Computed values

Task: estimate the r2SCAN molecular dynamics result for the recoil ejection of Cu from the surface of initially bare Cu(111), then modified (added Cl: 9.1 per nm²) (kick along the outward normal to the Cu atom, which has 9 Cu-Cu and 3 Cu-Cl bonds to the surface and lies 1.60 Å below the highest atom, 0.66 nm² cell at 0 K, one trajectory after a recoil of 7.485 eV).
Answer: attractive force drawing Cu back to the surface after 87.12 fs 1.97 eV/Å, attractive force drawing Cu back to the surface after 105.53 fs 1.74 eV/Å, attractive force drawing Cu back to the surface after 123.95 fs 1.45 eV/Å, attractive force drawing Cu back to the surface after 150.29 fs 0.88 eV/Å and attractive force drawing Cu back to the surface after 181.55 fs 0.37 eV/Å